## [RuF2(OH)(H2O)3] in aqueous solution, octahedral, doublet
B3LYP-D4/C-PCM with no outer waters results
highest harmonic frequency: 3806 cm^-1

## [Ga(H<sub>2</sub>PO<sub>4</sub>)(OH)(H<sub>2</sub>O)<sub>4</sub>]⁺(aq), octahedral, singlet, ligand bound by 1 phosphoryl O, protonated at phosphoryl O ×2; ligand, in any protonation state: phosphate
B3LYP-D4/C-PCM with no outer waters results
highest harmonic frequency: 3820 cm^-1

## aqueous [Ni(NH2OH)3(H2O)3]²⁺, octahedral, triplet, ligand bound by 3 amine N, protonated at O on N ×3; ligand, in any protonation state: hydroxylamine
B3LYP-D4/C-PCM with no outer waters results
highest harmonic frequency: 3823 cm^-1

## [Co(C<sub>2</sub>H<sub>7</sub>NO)(OH)(H<sub>2</sub>O)<sub>3</sub>]⁺(aq), octahedral, quartet, ligand bound by 1 alcohol OH and 1 amine N, protonated at coordinated alcohol O; ligand, in any protonation state: ethanolamine
B3LYP-D4/C-PCM with no outer waters results
highest harmonic frequency: 3834 cm^-1

## aqueous-phase [Cu(C<sub>5</sub>H<sub>7</sub>O<sub>2</sub>)(OH)]−, T-shaped, singlet, ligand bound by 2 carbonyl O; ligand, in any protonation state: acetylacetonate
B3LYP-D4/C-PCM with no outer waters results
highest harmonic frequency: 3813 cm^-1

## [Mg(NO<sub>3</sub>)(H<sub>2</sub>O)<sub>5</sub>]⁺(aq), octahedral, singlet, ligand bound by 1 O; ligand, in any protonation state: nitrate
B3LYP-D4/C-PCM with no outer waters results
highest harmonic frequency: 3843 cm^-1

## [Ru(NO<sub>2</sub>)(H<sub>2</sub>O)<sub>5</sub>]²⁺ complex in water, octahedral, doublet, ligand bound by 1 N; ligand, in any protonation state: nitrite
B3LYP-D4/C-PCM with no outer waters results
highest harmonic frequency: 3794 cm^-1

## [Fe(CN)<sub>2</sub>(H<sub>2</sub>O)<sub>4</sub>]⁺(aq), octahedral, sextet, ligand bound by 2 C; ligand, in any protonation state: cyanide
B3LYP-D4/C-PCM with no outer waters results
highest harmonic frequency: 3806 cm^-1

## aqueous-phase [Ni(C<sub>6</sub>H<sub>4</sub>O<sub>2</sub>)(OH)(H<sub>2</sub>O)<sub>3</sub>]−, octahedral, triplet, ligand bound by 2 phenolic O; ligand, in any protonation state: catecholate
B3LYP-D4/C-PCM with no outer waters results
highest harmonic frequency: 3834 cm^-1

## aqueous [Cu(C6H5O2)(OH)]⁻, linear, singlet, ligand bound by 1 phenolic O, protonated at phenolic O; ligand, in any protonation state: catecholate
B3LYP-D4/C-PCM with no outer waters results
highest harmonic frequency: 3797 cm^-1

## [Sn(HPO<sub>4</sub>)(OH)<sub>2</sub>]2- in aqueous media, trigonal pyramidal, singlet, ligand bound by 1 phosphoryl O, protonated at phosphoryl O; ligand, in any protonation state: phosphate
B3LYP-D4/C-PCM with no outer waters results
highest harmonic frequency: 3788 cm^-1

## [VF<sub>3</sub>(H<sub>2</sub>O)<sub>3</sub>]⁺(aq), doublet state, octahedral geometry
B3LYP-D4/C-PCM with no outer waters results
highest harmonic frequency: 3803 cm^-1